Simulation summary

HgNaRb₂F₆ in No. 225, Cd_{Hg} defect, sublattice concentration 1/4
functional: r2SCAN
lattice constant a: 8.760 Å
mean distance from the doped site to its 6 nearest neighbours: 2.179 Å
change in volume per atom: -0.560 %

germanium dioxide in No. 82, P_{O} defect (site 2 of 2), sublattice concentration 1/24
functional: LDA
net spin moment of the cell: 1 μB
largest spin moment on one atom: 0.322 μB

Al₅Co₂ in No. 194
functional: vdW-DF-C09
remark: doubtful: it includes the strain energy of another functional's geometry
formation energy: -0.46 eV per atom
observed: formation enthalpy -70 kcal/mol, or -0.434 eV/atom (hexagonal)

Ga₂Pt₉Ta in No. 123, neutral v_{Pt} defect (site 1 of 4), 24-atom supercell
functional: r2SCAN+SOC
density of states within about 0.4 eV of the Fermi level: 0.427 states/eV per atom

Y6RuRh5 in Cmmm, (010) surface, 21.5 Å film
functional: PBEsol
surface energy: 1.48 J/m²

GaNi₄Pt₄, (100)-oriented slab, ca. 8 Å thick, in the ordered crystal's own setting, outermost Ni sites occupied by Fe
functional: r2SCAN
work function: 4.39 eV

SrSO₂ in No. 41
functional: LDA
remark: doubtful: it includes the strain energy of another functional's geometry
energy of mixing from SrS3 and SrO3 in the Aea2 structure: -636.3 meV/atom

Sr2Ag3AlSn4 in P-4m2, neutral Ag-on-Sn antisite (site 1 of 3), 30-atom cell
functional: HSE06
density of states within about 0.4 eV of the Fermi level: 0.251 states/eV per atom

BaBi2O6 in P-31m
functional: PBEsol
remark: doubtful
hole mass (harmonic mean over directions): 3.313 m_e

CdSc₂Se₄ in No. 141, Ti_{Sc} defect, sublattice concentration 1/8
functional: MACE-MPA-0 (machine-learned potential)
substitution energy: 1.72 eV

Ta2Ru3IrAl2 in P4mm
functional: r2SCAN+SOC
density of states within about 0.2 eV of the Fermi level: 0.469 states/eV per atom

Ni₂MnPt₆Fe₃ in No. 12
functional: LDA
remark: not the ground state
magnetic moment: 1.38 μB per atom

Nb₅Te₄ (1 0 1) surface in No. 87, 3.4 Å thick film
functional: r2SCAN
mean distance to the nearest neighbour: 2.638 Å
distance between the film's outermost nuclei: 3.703 Å
shortest distance between two atoms: 2.494 Å

MoPt3 in Pmmm, (110) surface, 4.5 Å film
functional: MS-B86bl
work function: 5.28 eV

PtNiLa₂O₆ in No. 12, neutral Pt_{La} defect, 30-atom host supercell, chemical potentials taken from the elemental phases
functional: HSE06
remark: not the ground state; doubtful
formation energy: 9.74 eV

NaBaNb2O6 in P4/mmm, Sr substituting for Ba, 25% Sr
functional: PBEsol+DMFT
largest lasting moment of a d shell in the paramagnet: 0.111 μB
largest instantaneous moment of a d shell: 1.423 μB

beta-KP₂SbSe₆, neutral Se_{Sb} defect, 40-atom supercell
functional: CAM-B3LYP
computed gap between filled and empty levels: 3.615 eV
net spin moment of the cell: 1 μB
largest spin moment on one atom: 0.315 μB

GaPdCoTi in No. 216, In_{Ga} defect, sublattice concentration 1/8
functional: PET-OMat-S (machine-learned potential)
substitution energy: 0.71 eV

Sc2CS in P63/mmc, (11-20) surface, 5.1 Å film
functional: N12
remark: doubtful: it includes the strain energy of another functional's geometry
surface energy: 1.79 J/m²

TiZrB in No. 8
functional: SevenNet-l3i5 (machine-learned potential)
formation energy: -0.45 eV per atom

Sr₂OPo (0 0 1) surface in No. 129, 9.5 Å thick film
functional: PET-MAD-S 1.6+D3(BJ) (machine-learned potential)
surface energy: 0.36 J/m²

YB6 in Pm-3m, (110) surface, 5.8 Å film
functional: HSE06
density of states within about 0.2 eV of the Fermi level: 0.305 states/eV per atom

Cu3Nb2O8 in P-1, (010) surface, 4.8 Å film
functional: HSE06
remark: not the ground state
largest spin moment on one atom: 0.751 μB

Mn₅FeGeGa in No. 38
functional: HSE06
density of states within about 0.4 eV of the Fermi level: 0.360 states/eV per atom
spin polarisation near the Fermi level: -33.45 %
largest spin moment on one atom: 4.245 μB

CoSbS₃ in No. 12, 2D sheet, 1L
functional: rev-vdW-DF2
ionization energy: 5.39 eV

Ru₅W (101̄0) surface in No. 189, 16.3 Å thick film
functional: MACE-MPA-0 (machine-learned potential)
surface energy: 3.06 J/m²

Al₂CuCoRu₂ in No. 123
functional: SG4
density of states within about 0.2 eV of the Fermi level: 1.087 states/eV per atom

Cd₅Rh₂ in No. 55, neutral v_{Cd} defect (site 3 of 3), Rh-rich case, periodic cell with 28 atoms
functional: HSE06
remark: doubtful: it includes the strain energy of another functional's geometry
formation energy: 0.73 eV

Pb₆SSe₃Te₂ in No. 12
functional: B3LYP
computed widest gap near the Fermi level: 1.531 eV
computed gap between filled and empty levels: 1.531 eV

MnMg₃O₄ in No. 139
functional: rigid-ion Morse (force field)
remark: not the ground state
bulk modulus: 157 GPa

SnTiS₂Se₂ in No. 164, Nb_{Ti} defect, sublattice concentration 1/4
functional: rVV10
remark: doubtful: the moment doesn't fit the electron count, so bands are partly filled on this k-mesh
net spin moment of the cell: 0.841 μB
largest spin moment on one atom: 0.360 μB

Zn₈RhSc₃ in No. 8, neutral v_{Sc} defect (next to 1 Rh, 3 Sc and 12 Zn), 36-atom supercell
functional: PBEsol
density of states within about 0.4 eV of the Fermi level: 0.509 states/eV per atom